{"compound": "substrate-free ZrO2 film with a thickness of 6 cation layers, cut parallel to the (010) plane of the polar Pca21 crystal", "system": "c is the polar axis, 2×1 cell, bare, 2 La substituting Zr plus 1 missing O per 54 Å² cell, in the film's middle layers", "method": "one-shot HSE06 on r²SCAN+rVV10 orbitals and geometries", "remark": "not checked against measurements; the doped film is only metastable", "E_sol (from h-La2O3, releasing m-ZrO2) [eV per La]": -0.039}
{"compound": "amorphous Nb2O5", "system": "one triplet O2 molecule, at one cell's bottleneck, in a ring of 7 Nb and 7 O atoms, centred 2.05 Å from the nearest atom of the undisturbed glass, closest contact O to O 2.31 Å, at the transition state", "method": "r²SCAN+rVV10", "remark": "a learned potential made the glass; bonds of the glass change; the search can miss sites where the gas takes an electron or reacts", "q_Bader(molecule) [e]": -0.06, "molecular spin moment ratio μ_mol/μ_free": 0.95, "intramolecular bond length [angstrom]": 1.220, "maximum atomic displacement of the glass [angstrom]": 0.42, "deformation energy of the glass [eV]": 0.61}
{"compound": "amorphous Ta2O5", "system": "reaction Ta-O + H2S → Ta-SH + H-O of one molecule with one Ta-O bond, at one 1.9 Å bond picked as typical, with the attacked Ta bonded to 6 O, and the leaving O to 2 Ta at an angle of 141° to the bond", "method": "PBE0-D3(BJ) on r²SCAN+rVV10 geometries", "remark": "barely checked against measurements; a learned potential made the glass; other bonds change too; probably about 0.2 eV too low, to judge by coupled cluster on molecules; the search is unsure in glasses with a metal; the attacked bond doesn't fully break", "transition state energy E_TS (referenced to the free gas and pristine glass) [eV]": 2.12, "barrier to reaction from the molecule's energetically most favourable state beside the bond [eV]": 0.56}
{"compound": "NbN", "space_group": "P-6m2", "system": "bound Cl–vacancy pair, with the vacancy on the N site,, Cl neighboring 6 Nb and 8 N, vacancy creation included, reference states: Cl2(g) for added Cl, elemental nitrogen for removed N", "method": "DFT (r2SCAN)", "remark": "not checked against measurements", "dissolution energy neglecting zero-point vibrations [eV]": 4.40, "solution energy E_sol including zero-point energy [eV]": 4.46}
{"compound": "rutile GeO2", "space_group": "P4_2/mnm", "system": "Pd_Ge defect, ground-state structure at each charge state q", "method": "hybrid DFT (HSE06)", "remark": "the supercell may bias an open shell's anisotropy; not checked against measurements", "CTL (0/-1) referenced to the valence band edge, cell volume changed hydrostatically by -1.5% [eV]": 3.065, "CTL (0/-1) referenced to the valence band edge, cell volume changed hydrostatically by +1.5% [eV]": 2.800, "thermodynamic transition level ε(0/-1) relative to the valence band maximum under -2% biaxial strain in the (001) plane [eV]": 3.286, "thermodynamic transition level ε(0/-1) relative to the valence band maximum under +2% biaxial strain in the (001) plane [eV]": 2.618, "ε(0/-1) − E_VBM under [100] uniaxial stress at -1% strain [eV]": 2.982, "ε(0/-1) − E_VBM under [100] uniaxial stress at +1% strain [eV]": 2.889}
{"compound": "a-InZnO (In:Zn = 1:3)", "system": "O atom (bonded to 1 In and 3 Zn; 2.69 Å from the defect) at interstitial H (charge -1; as H on metal; nearest metals Zn at 1.6 Å, Zn at 1.7 Å, Zn at 2.0 Å, Zn at 2.6 Å and Zn at 3.4 Å)", "method": "DFT (r2SCAN)", "remark": "such values missed their lab check; a learned potential made the glass; usually not the lowest form at this charge", "¹⁷O NMR quadrupolar coupling parameter C_Q [MHz]": -2.18, "EFG asymmetry parameter η": 0.58}
{"compound": "amorphous In-Ga-Zn oxide (In:Ga:Zn = 1:1:2)", "system": "metal with a share of the trapped electrons at interstitial H (charge -1; with two electrons trapped on metals)", "method": "r²SCAN ΔSCF", "remark": "not checked against measurements; a learned potential made the glass; without the cell's charged background, about 0.2 eV higher per unit of positive charge; some sites may ionize in a larger cell; most sites include a lasting rearrangement of the glass; most sites are probably less stable than at charge +1", "mean Zn 2p core-level binding-energy shift over 11 Zn sites (relative to the Zn mean in the defect-free film) [eV]": 0.01, "minimum Zn 2p core-level binding-energy shift over 11 Zn sites (relative to the Zn mean in the defect-free film) [eV]": -0.46, "maximum ΔE_B(Zn 2p) over 11 Zn-occupied sites, referenced to the mean for Zn in the defect-free film [eV]": 0.40}
{"compound": "layered hexagonal Al0.67Sc0.33N (layers constrained to be planar) co-doped with 2.08% Zn on the cation sublattice and 2.08% O on the anion sublattice", "system": "no applied stress, one SQS realization with cell contents Al31Sc16ZnN47O", "method": "r²SCAN+rVV10", "effective coordination of Al atoms": 4.5, "average bond length of Al [angstrom]": 1.974, "effective coordination of Sc atoms": 4.9, "average bond length of Sc [angstrom]": 2.107, "effective coordination of Zn atoms": 4.2, "average bond length of Zn [angstrom]": 2.058}
{"compound": "orthorhombic (Pca2_1) HfO2(001) ferroelectric capacitor with Mo(110) electrodes at zero bias", "system": "8 cation planes thick, bcc Mo strained to fit the film, abrupt single-domain model, polarization counted from cubic fluorite, with 1/2 O added for each outermost cation at its top interface, polarized toward the top interface, at the interface that the polarization points away from", "method": "r²SCAN+rVV10", "remark": "not checked against measurements", "number of contacts per unit area between film O and electrode Mo atoms [per nm²]": 19.1, "closest O(film)···Mo(electrode) contact [angstrom]": 2.07, "average O(film)–Mo(electrode) contact distance [angstrom]": 2.19, "number of contacts per unit area between film Hf and electrode Mo atoms [per nm²]": 28.0, "closest Hf(film)···Mo(electrode) contact [angstrom]": 2.92, "average Hf(film)–Mo(electrode) contact distance [angstrom]": 3.42}
{"compound": "cubic Y2O3", "space_group": "Ia-3", "system": "Fe_Y defect, 6-coordinate Y site, mean Y–O bond length 2.28 Å, spin-only moments 3 μB (charge +2) and 4 μB (charge +1)", "method": "hybrid DFT (HSE06)", "charge-state transition level (+2/+1) referenced to the VBM [eV]": 0.59, "charge-state transition level (+2/+1) under the CBM [eV]": 5.07}
{"compound": "first transition state in the aqueous oxidation of the Si-Si bond of Si(SiH3)2F-SiH3 (a cluster model of silicon) by H2O2 with NH3", "system": "3 further explicit waters, etchant at 1 mol/L, its parts already together, multistep oxidation; at this point: Si-O forms and H transfer", "method": "ωB97M-V/SMD//B3LYP-D4", "Si–Si(leaving group) Wiberg bond index": 0.97, "intrinsic atomic orbital (IAO) charge on the Si center [e]": 0.54, "leaving-silicon IAO charge [e]": 0.40, "Wiberg bond index of the forming Si–O bond": 0.16}
{"compound": "wet-chemical Ge-Si bond oxidation in SiGe (Ge(OH)3-SiH3 cluster) by aqueous H2O2 containing HCl", "system": "3 more explicit waters, c(etchant) = 1 mol/L, etchant preassembled, oxidation in multiple steps", "method": "r²SCAN-D4/SMD//B3LYP-D4", "remark": "this method missed its lab check", "G(reactant complex) − G(separated reactants) at 25 °C [kJ/mol]": 3.8, "Gibbs energy of the first intermediate relative to the separated reactants (with the bond broken and nothing in its place, 25 °C) [kJ/mol]": -23.3, "Gibbs energy at 25 °C of the 2nd TS (Si–O bond formation, 2 hydrogen transfers) minus that of the separated reactants [kJ/mol]": 18.7, "Gibbs free energy of the second intermediate (bond cleaved, nothing in its place) relative to the separated reactants at 25 °C [kJ/mol]": 3.4, "Gibbs energy of the third intermediate relative to the separated reactants, with the bond broken and nothing in its place, 25 °C [kJ/mol]": -21.7, "Gibbs energy of the fourth transition state relative to the separated reactants (Ge-O forms, O-O breaks and 2 H transfers, 25 °C) [kJ/mol]": -1.4}
{"compound": "H elimination from adsorbed SiH2I2 to adsorbed SiHI2 on Si-terminated IrSi(011) (lattice axes b < a < c) carrying 5.1 F/nm²", "system": "1.57 nm² of surface per periodic cell", "method": "harmonic transition-state theory on optB88-vdW//rev-vdW-DF2", "remark": "the same calculation in rev-vdW-DF2 missed its lab check on clean surfaces' barriers; the saddle is mainly another motion than the bond's breaking", "log10 of the reverse rate constant in s⁻¹ at 300 °C, per site at unit coverages": -0.8}
{"compound": "Si/Ti-terminated C54-TiSi2(131) with one Ti atom at 0.6 Å depth replaced by Ag", "system": "indices refer to a cell with a < b < c", "method": "r²SCAN+rVV10 on rescaled rev-vdW-DF2 geometries", "remark": "the same calculation in rev-vdW-DF2 missed its lab check on pure metals", "substitutional formation energy E_form (Ag supplied by solid silver, Ti removed to solid titanium) [eV]": 2.46, "energy of segregation from the corresponding site 4.6 Å deep to this site (negative if favorable) [eV]": -0.82}
{"compound": "Ni at the coincidence heterointerface formed by Ta-terminated trigonal Ta2N(0001) and Cu(111)", "system": "1 solute per 0.72 nm², 13:9 surface unit cell match, twist angle 13.9°, Ta2N strain -1.2% and -1.2%", "method": "RPBE", "remark": "the same calculation in r2SCAN missed its lab check; an idealized interface, with no sites tried inside the Ta2N; the conductor would break within itself first", "Rice-Wang embrittlement energy per solute atom, signed negative for embrittlers and positive for cohesion enhancers, solute ending up on the Cu fracture surface [eV]": 0.25}
{"compound": "the product complex of the gas-phase abstraction Cu(P(CH3)3)(acac) + O → Cu(CH3C(O)CHC(CH2)O)(P(CH3)3) + OH", "system": "triplet; acac: acetylacetonate", "method": "ωB97X-D3(BJ)", "ΔS with respect to the free reactants at 298 K and 1 bar [J/(mol K)]": -139.1, "copper–oxygen interatomic distance for the additional bond joining the reactants [angstrom]": 1.87, "bond order (Mayer) of the additional Cu···O bonding interaction between the reactants": 0.84, "Hirshfeld fragment charge (first reactant) [e]": 0.50, "total spin population on the atoms of the first reactant": 1.86}
{"compound": "amorphous oxide with a metal composition of In:Ga:Zn = 5:1:6", "system": "O atom (bonded to 1 In and 3 Zn; 2.40 Å from the defect) at an O vacancy with one H 2.4 Å away (charge -1; as H on metal; the missing O was bonded to 1 In and 2 Zn; the metals nearest to the vacant site are Zn at 1.5 Å, Zn at 1.6 Å, In at 2.4 Å, Zn at 2.8 Å and Zn at 2.9 Å)", "method": "DFT (r2SCAN)", "remark": "not checked against measurements; a learned potential made the glass; it may ionize in a larger cell; metals trap two of the electrons, and in HSE06 such forms are almost never as stable as charge +1; without the cell's charged background, about 0.2 eV higher per unit of positive charge; with the core hole its sign may differ", "initial-state ΔBE(O 1s) vs. the O mean in the defect-free film [eV]": -0.10, "defect-induced initial-state shift in the O 1s binding energy of the same atom [eV]": -0.22}
{"compound": "O vacancy capturing one H in amorphous In-Mg-O (In:Mg = 5:1)", "method": "HISS", "remark": "a learned potential made the glass; not checked against measurements; only 6 of 12 sites gave a value; leaves out levels buried in the valence band; some of its traps are shallow in r2SCAN, and may ionise in a larger cell", "standard deviation across sites of the occupied Kohn–Sham defect state energy, in the -1 charge state [eV]": 0.46}
{"compound": "rhombohedral perovskite LaAlO3", "system": "nearest-neighbor H_i–F_O pair, charge 0, C1 symmetry, local vibrational mode: the 3rd highest of 3", "method": "DFT (r2SCAN)", "remark": "less sure, as it changed much in a smaller cell", "ω_harm [1/cm]": 1284, "harmonic vibrational frequency of the deuterated defect (H → D) [1/cm]": 937}
{"compound": "nitrogen vacancy (V_N) in the vicinity of the Al2O3/Al0.25Ga0.75N(0001) interface", "system": "6.1 Å into the Al0.25Ga0.75N from interface 2 (N-face (000-1) Al0.25Ga0.75N against Al2O3), site bonded to 1 Al + 3 Ga", "method": "hybrid DFT (HSE06)", "remark": "one site in one model; a metastable level; this method missed its lab check", "trap energy E_T − E_v in Al0.25Ga0.75N band-edge reference, vertical transition +2 → +1 [eV]": 1.63, "relaxation energy after the vertical transition from charge +2 to +1 [eV]": 1.03, "trap energy E_T − E_v in Al0.25Ga0.75N band-edge reference, vertical transition +1 → +2 [eV]": -0.34, "relaxation energy after the vertical transition from charge +1 to +2 [eV]": 0.93, "configuration-coordinate difference ΔQ between the +2 and +1 charge states [amu^½ Å]": 3.4}
{"compound": "ordered Mg0.125Zn0.875Se", "space_group": "F-43m", "system": "Er_Zn defect, atomically ordered alloy, substitution at the 4b Wyckoff site, 4 neighbouring Se atoms, average site–Se distance 2.47 Å", "method": "DFT (r2SCAN)", "Bader charge on Er for defect charge state q = +1 [e]": 1.87}
{"compound": "Nb", "space_group": "Im-3m", "system": "freestanding 0.7-nm-thick (110)-oriented thin film, 3 atomic planes, ordered array of 6.4 H adatoms per nm² on the upper surface", "method": "RPBE on rescaled r²SCAN geometries", "remark": "this method missed its lab check on elements' work functions", "average work function of the top and bottom surfaces [eV]": 4.27}
{"compound": "monoclinic HfO2", "space_group": "P21/c", "system": "W on Hf's site next to a vacancy of O, charge +2, spin 1, on the O site with 3 Hf at a mean 2.08 Å, about C1 symmetry, nucleus: O with 1 W at 1.93 Å and 2 Hf at 2.12 to 2.22 Å, 1.93 Å from the atom with the most spin", "method": "PBEsol on HSE06 geometries", "isotropic ¹⁷O HFCC [MHz]": 1.56, "axial component of the ¹⁷O hyperfine tensor, (A∥ − A_iso)/2 [MHz]": -3.60, "e²qQ/h for ¹⁷O [MHz]": 2.65, "spin density integrated over the atom's Voronoi cell [electrons]": 0.064}
{"compound": "SiH2Cl2 adsorbed on the Rh(100) surface", "method": "rev-vdW-DF2", "remark": "some starts fell apart, so it may be short-lived", "shortest adsorbate-to-substrate Cl–Rh bond distance [angstrom]": 2.60, "Cl-Si bond length of the adsorbed species [angstrom]": 2.08, "Si-H bond length of the adsorbed species [angstrom]": 1.49}
{"compound": "beta-Ga2O3", "space_group": "C2/m", "system": "Mg on Ga's site next to a vacancy of Ga, on the Ga site with 4 O neighbours at a mean 1.84 Å and the Ga site with 6 O neighbours at a mean 2.00 Å, net spin 2 μB at charge -2 and 1 μB at charge -3, in a metastable form at charge -2", "method": "DD-r²SCAN", "remark": "the pair isn't bound at some charges; an unsure charge correction; its two charges lie on unlike sites; such values missed their lab check", "Franck–Condon shift d_FC in charge state -2, from the geometry of charge state -3 [eV]": 1.33, "Huang-Rhys parameter for charge state -2, from the relaxed geometry of charge state -3": 34, "effective phonon energy at charge -2, -2/-3 configuration coordinate [meV]": 34, "Franck–Condon shift d_FC in charge state -3, from the geometry of charge state -2 [eV]": 1.60, "Huang-Rhys parameter for charge state -3, from the relaxed geometry of charge state -2": 40, "effective phonon energy at charge -3, -2/-3 configuration coordinate [meV]": 36}
{"compound": "step Ru(chd)(CO)3* → Ru(cyclo[CH2CHCHCHCHCH])(CO)3* + H* on an Ru(10-15) slab carrying 5.9 preadsorbed NH per nm²", "system": "1.69 nm² cell, chd: 1,3-cyclohexadiene", "method": "optB88-vdW//rev-vdW-DF2", "remark": "the same calculation in rev-vdW-DF2 missed its lab check on clean surfaces' barriers; the layer rearranges into a higher form than its reference, and a lower one may exist; the search may have missed a lower arrangement of the layer; the clean surface was searched harder than the layer; DFT didn't follow the whole path; it binds differently on the clean surface", "ΔΔE_TS (covered − clean, each vs. gas phase) [eV]": 1.54}
{"compound": "a-InGaO (In:Ga = 1:2)", "system": "Ga atom (neighbours O at 1.84, 1.95, 1.99 and 2.02 Å; H at 1.71 Å; nearest metal Ga at 2.97 Å; 1.71 Å from the defect) at an O vacancy holding one H (charge +1; as H on metal; the missing O was bonded to 3 In and 1 Ga; nearest metals Ga at 1.9 Å, In at 2.1 Å, In at 2.3 Å, In at 2.7 Å and In at 3.6 Å)", "method": "r²SCAN ΔSCF", "remark": "not checked against measurements; a learned potential made the glass; without the cell's charged background, about 0.2 eV higher per unit of positive charge", "Ga 2p BE shift vs. mean Ga BE of the defect-free film [eV]": 0.43}
{"compound": "clean TiN(100) slab", "system": "C atom (in C4H12HfN2; bonded to 3 H and N; C-N 1.44 Å) of the adsorbed product of the step Hf(NMe2)3* → Hf(NMe2)2* + NMe2* (earlier: Hf(NMe2)4 dissociates at its bond to NMe2), adsorption density 0.86 nm⁻²", "method": "r²SCAN ΔSCF on r²SCAN+rVV10 geometries", "remark": "its lab check passed, but had no case like this; the program warned about the relaxation's electronic state; the product may have lower forms; the hole is probably overscreened in this small cell", "C 1s core-level binding energy relative to E_F (calibrated against one experimental peak) [eV]": 286.40}
{"compound": "monoclinic ZrO2", "space_group": "P21/c", "system": "Pd on Zr's site, charge -3, spin 1/2, about C1 symmetry, nucleus: O with 3 Zr at 2.12 to 2.17 Å and 1 Pd at 2.26 Å, 2.26 Å from the atom with the most spin", "method": "DD-PBE0 on HSE06 geometries", "remark": "the sign means little, as η is near 1", "e²qQ/h for ¹⁷O [MHz]": 1.33}
{"compound": "paratellurite (TeO2)", "system": "Rh_Te defect", "method": "r²SCAN with HSE06 band edges", "remark": "such peaks were too low in GaN", "luminescence band maximum for radiative capture of a hole by the defect with charge -2 [eV]": 1.43}
{"compound": "gas-phase dissociative electron attachment e⁻ + Co(tBu-dad)2 → Co(tBu-dad)⁻ + tBu-dad", "system": "tBu-dad: 1,4-di-tert-butyl-1,4-diazabutadiene", "method": "B2GP-PLYP-D3(BJ)//ωB97X-D3(BJ)", "remark": "not checked against measurements; a ground state's spin is unsure", "thermochemical threshold at 0 K [eV]": 2.38}
{"compound": "AlN", "system": "nearest-neighbor N_i–Sc_Al pair, charge state -3, Cs symmetry", "method": "HSE06 at r²SCAN's lattice", "average N–Al bond length (3 bonds of the defect N, 72-site supercell, single k-point) [angstrom]": 1.945}